Compound & Symmetry & Case & Method & Result \\
\hline
Ta & Im-3m, #229 & He_i at the ⟨100⟩ edge dislocation, b = ⟨100⟩, ξ ∥ ⟨011⟩, (011) glide plane, defect repeated periodically every 9.3 Å along the line & DFT-PBEsol & shortest interatomic distance to He at the core 1.95 Å; Loewdin partial charge of the helium atom at the dislocation core 0.17 e; distance r from the core center, most stable site 1.7 Å; excess Voronoi cell volume at its preferred segregation site in the solute-free core 12.6 % \\
SiC & P6_3mc, #186 & He interstitial at the Si-core 90° basal Shockley partial dislocation, 4H polytype, Burgers vector 1/3⟨1-100⟩, line along ⟨11-20⟩, glide plane (0001), core structure: glide set, with the double-period reconstruction, one defect per 12.3 Å of line & DFT-r2SCAN & nearest-neighbor distance of He at the dislocation core, charge state 0 2.12 Å; Löwdin atomic charge of He at the dislocation core (defect charge state 0) 0.09 e; distance of the lowest-energy site from the dislocation core centre, charge state 0 1.5 Å; ΔV/V (Voronoi) of its most favorable site in the clean core (q = 0) 5.0 % \\